DFT results

According to LDA, monoclinic ZrSnSe₄ (P2/m) has a B0 of 46 GPa.
At the PET-MAD-S 1.6+D3(BJ) (machine-learned potential) level, Al2SiO5 (Cmcm) shows a B0 of 230 GPa. Experiment gives Al2SiO5 (phase not stated) a bulk modulus of 156 GPa.
According to SevenNet-l3i5 (machine-learned potential), rhombohedral In₃ScO₆ (R3) has a B0 of 156 GPa.
At the PBE level, cubic YPb₃ (Pm3̄m) shows a B0 of 49 GPa.
At the r2SCAN level, cubic MgAg (Pm3̄m) (using the YAg cell parameters) shows a B0 of 12 GPa. Measurements on unstrained MgAg (beta', Pm-3m) find a bulk modulus of 68.6 GPa (single crystal, 77 K, from single-crystal elastic constants).
At the SevenNet-0+D3(BJ) (machine-learned potential) level, Sb2SSeI2 (Pmn21) shows a B0 of 21 GPa.
At the SevenNet-l3i5 (machine-learned potential) level, tetragonal Ba₂AlSbO₆ (P4/mmm) shows a B0 of 137 GPa.
At the MACE-MPA-0 (machine-learned potential) level, trigonal RuRh₂Ni (P3m1) shows a B0 of 260 GPa.